- Al2SnO4F2 [Pnma], temperature: 300: Boltzmann equation in the hybrid HSE06 direction-averaged lattice thermal conductivity κ_lat at room temperature from the HSE06 phonon BTE 8.64 W/(m·K), lowest directional lattice thermal conductivity at room temperature from the Boltzmann transport equation with HSE06 8.34 W/(m·K), κph anisotropy ratio (max/min, 300 K, HSE06-BTE) 1.10, average phonon linewidth-to-frequency ratio at room temperature from the Boltzmann transport equation with HSE06 1.19 %, relative weight of the Wigner coherence term in κ_lat at room temperature (BTE with the HSE06 hybrid functional) 6.27 %
- Mg5SeS4 [R-3m], temperature: 900, bands: hse06, carriers: electrons, doping: 19: r2SCAN's bands fitted to HSE06's (with spin-orbit coupling) Eg of the adopted band structure in HSE06 with spin-orbit interaction 2.78 eV
- iron(II) titanate [P-1], start: r²SCAN+U: DFT (r2SCAN+U) starting DFT+U (r2SCAN+U) gap for G0W0 1.56 eV
- Al8SiO14 [Pmc21]: r2SCAN with independent particles and HSE06's gap, at 589 nm double refraction at 589 nm (if that is longer than the direct-gap wavelength) 0.005, refractive index at 589 nm (for photon energies below the direct gap) 1.61
- Ca2Ge3O8 [C2/m], temperature: 300: HSE06 κL along c at room temperature (HSE06, phonon BTE) 9.77 W/(m·K)
- In2TeS4 [I4/m]: r2SCAN high-frequency dielectric constant ε∞ (r2SCAN) 7.31
- V5Ge3C(11-22) surface [P63/mcm]: r2SCAN surface energy per unit area 1.84 J/m²
- C11b FeAl2: r2SCAN cell volume per atom 12.7 Å³ per atom
- CuHg2AlS4 [I-4]: r2SCAN high-frequency dielectric constant ε∞ (r2SCAN) 8.32
- Sr3Ag2O6 [I4/mmm]: HSE06 (remark: the magnetic order is undecided) max. atomic moment 0.57 μ_B, saturation magnetic polarisation Js 0.00 T, FM stabilisation energy against the most favourable competing order -53 meV per magnetic atom
- Y2Se2S [Immm]: perturbation theory (r2SCAN) ion-clamped dielectric constant passed to AMSET 6.1
- SrBe3O4(10-11) surface [P-62c]: r2SCAN surface energy per unit area 1.32 J/m²
- Na3LiWO5 [P-1]: r2SCAN cell volume per atom 11.3 Å³ per atom
- Ge3Te4 [Cmmm]: r2SCAN elastic shear modulus 20 GPa, E-modulus 52 GPa
- HfSeS [P21/m], temperature: 300: Boltzmann equation in r2SCAN+rVV10 mean κ_lat at room temperature obtained by solving the phonon Boltzmann equation with r2SCAN force constants 9.20 W/(m·K), lattice thermal conductivity along the least conductive direction at room temperature (dispersion-corrected r2SCAN) 1.94 W/(m·K), highest-to-lowest directional ratio of lattice thermal conductivity κl at room temperature obtained by solving the BTE with r2SCAN force constants 6.84, mean relative phonon linewidth at room temperature (dispersion-corrected r2SCAN) 3.3 %, fractional contribution of intermode tunnelling to κph at room temperature from the phonon Boltzmann equation in r2SCAN 0.93 %
- rubidium hydrosulfide [P21/m]: r2SCAN mass density 2.47 g/cm³, formation energy with respect to competing phases -151 meV/atom, energy of cohesion 2.92 eV per atom